Compound  Space group  Case  Theory  Remark  Result
Pm-3m TaIr3 (100) on Fm-3m PaAs (100)  -  -  r²SCAN+rVV10  -  separation work 4.45 J/m^2; minimum distance across the interface d_min 2.48 Å; work function of TaIr3 minus that of PaAs 1.67 eV
P63/mmc GaS(0001) on P-3m1 Ge2Sb2Te5(0001)  -  -  r²SCAN+rVV10  -  separation work 0.216 J/m^2; minimum distance across the interface d_min 3.67 Å; interface dipole barrier -0.00981 eV
Ta6AuIn  P4/mmm  -  r2SCAN meta-GGA  -  rigidity modulus 67 GPa; Young modulus 179 GPa
R-3m Sb (0001) on P3_121 Te (10-10)  -  -  r²SCAN+rVV10  this method failed a lab check: work of separation  separation work 0.274 J/m^2
Fddd TiSi2 (111) on Fm-3m MgO (100)  -  -  r²SCAN+rVV10  this method failed a lab check: work of separation  separation work 0.556 J/m^2
Fm-3m Co(110) on Aea2 Si2CN4(100)  -  -  r²SCAN+rVV10  -  minimum distance across the interface d_min 1.95 Å; interface dipole barrier -0.174 eV
R-3m CdCl2 (0001) grown on F-43m AlAs (110), lattice match 2  -  -  r²SCAN+rVV10 with HSE06 band edges  -  valence band discontinuity ΔEv (positive if higher in CdCl2) -3.09 eV; conduction band discontinuity ΔEc (positive if higher in CdCl2) -0.208 eV
Cmcm CaSO4 (001) grown on Fm-3m CaF2 (111)  -  -  r²SCAN+rVV10 with HSE06 band edges  -  valence band discontinuity ΔEv (positive if higher in CaSO4) 1.15 eV; conduction band discontinuity ΔEc (positive if higher in CaSO4) -0.122 eV
Fm-3m CaO (100) grown on Imm2 SrSi6N8 (100)  -  -  r²SCAN+rVV10 with HSE06 band edges  -  valence band discontinuity ΔEv (positive if higher in CaO) -1.76 eV; conduction band discontinuity ΔEc (positive if higher in CaO) -0.886 eV
F-43m BeS (110) with a P-3m1 Ta2C (0001) overlayer  -  -  r²SCAN+rVV10 with HSE06 band edges  this method failed a lab check: a barrier's change between two metals on one substrate  electron Schottky barrier 1.14 eV; hole Schottky barrier 2.94 eV
Pm-3m SmRh (100) on F-43m BAs (100), lattice match 2  -  -  r²SCAN+rVV10  this method failed a lab check: work of separation  separation work 4.24 J/m^2
C2/m ZnV2O6 (001) on I4/mcm TlInSe2 (110)  -  -  r²SCAN+rVV10  -  separation work 0.386 J/m^2; minimum distance across the interface d_min 2.46 Å; interface dipole barrier 1.83 eV
Sc–Ge (001) interface  -  -  r2SCAN meta-GGA  -  interfacial energy γ -3.70 J/m^2
P4_12_12 Ti5Si4 (001) on Fm-3m CaO (100)  -  -  r²SCAN+rVV10  this method failed a lab check: work of separation  separation work 1.39 J/m^2
Fm-3m BaO (100) grown on Fm-3m BaF2 (111)  -  -  r²SCAN+rVV10 with HSE06 band edges  -  valence band discontinuity ΔEv (positive if higher in BaO) 4.69 eV; conduction band discontinuity ΔEc (positive if higher in BaO) -0.922 eV
P4_2/mnm TiO2 (100) grown on Pm-3m BaZrO3 (100)  -  -  r²SCAN+rVV10 with HSE06 band edges  -  valence band discontinuity ΔEv (positive if higher in TiO2) -0.388 eV; conduction band discontinuity ΔEc (positive if higher in TiO2) -1.69 eV
Fm-3m NaCl(100) on R-3m Sr2NI(10-11)  -  -  r²SCAN+rVV10 with HSE06 band edges  -  valence band discontinuity ΔEv (positive if higher in NaCl) -3.94 eV; conduction band discontinuity ΔEc (positive if higher in NaCl) -0.0587 eV
Fm-3m Ag (111) on Fm-3m K2S (111)  -  -  r²SCAN+rVV10  -  minimum distance across the interface d_min 3.18 Å; interface dipole barrier 1.65 eV
F-43m GaN (110) grown on Fd-3m La2Hf2O7 (110)  -  -  r²SCAN+rVV10 with HSE06 band edges  -  valence band discontinuity ΔEv (positive if higher in GaN) 0.838 eV; conduction band discontinuity ΔEc (positive if higher in GaN) -2.06 eV
Fm-3m Li2S(110) on F-43m GaN(110)  -  -  r²SCAN+rVV10 with HSE06 band edges  -  valence band discontinuity ΔEv (positive if higher in Li2S) -0.0574 eV; conduction band discontinuity ΔEc (positive if higher in Li2S) 1.26 eV
Zn4BeSi2O8(O2)  P2_1  -  r2SCAN meta-GGA  -  rigidity modulus 40 GPa; Young modulus 108 GPa
D022 Ni3Al  -  -  r2SCAN meta-GGA  -  r²SCAN adhesion energy per unit area on zinc (0001) 2.60 J/m^2; interface energy γ_int with the (0001) face of zinc from r²SCAN 0.14 J/m^2; wetting ratio Wad/2γ with Zn(0001) (r²SCAN) 3.35
P3_121 B2O3 (01-11) grown on Fm-3m PbSe (100)  -  -  r²SCAN+rVV10 with HSE06 band edges  -  valence band discontinuity ΔEv (positive if higher in B2O3) -5.16 eV; conduction band discontinuity ΔEc (positive if higher in B2O3) 3.04 eV
Pm-3m KMgF3 (110) grown on R3c BiFeO3 (11-20)  -  -  r²SCAN+rVV10 with HSE06 band edges  -  valence band discontinuity ΔEv (positive if higher in KMgF3) -3.64 eV; conduction band discontinuity ΔEc (positive if higher in KMgF3) 2.78 eV
Ia-3 Dy2O3(110) on P42/nmc HfO2(100)  -  -  r²SCAN+rVV10  -  separation work 3.25 J/m^2; minimum distance across the interface d_min 2.08 Å; interface dipole barrier -1.21 eV
Fm-3m TaN (100) on Pnma YF3 (010), lattice match 2  -  -  r²SCAN+rVV10  -  minimum distance across the interface d_min 2.16 Å; interface dipole barrier -0.0147 eV
Bi2Te2Se/antimonene van der Waals heterostructure  -  -  r²SCAN+rVV10 with HSE06 band edges  unreliable, as it has next to no gap  conduction band discontinuity ΔEc (positive if higher in Bi2Te2Se) -1.51 eV
HfPt electrode on amorphous HfO2  -  -  r2SCAN meta-GGA  a learned potential made the glass; this method failed a lab check: effective work function on HfO₂  EWF 3.59 eV
PbHg3CdZn4Sn3O16  P1  -  r²SCAN, without spin-orbit coupling, averaged at 300 K, over all directions  -  mean hole effective mass mh* 5.37 m₀
Sc6In2N  Fm-3m  (100) surface  r2SCAN meta-GGA  -  surface energy σ 1.30 J/m^2
Fm-3m Au (100) on Pm-3m KTaO3 (100)  -  -  r²SCAN+rVV10  -  minimum distance across the interface d_min 3.46 Å; interface dipole barrier 0.941 eV
Fm-3m Co2MnGe (100) on Fm-3m MgO (100)  -  -  r²SCAN+rVV10  -  minimum distance across the interface d_min 2.01 Å; interface dipole barrier 1.76 eV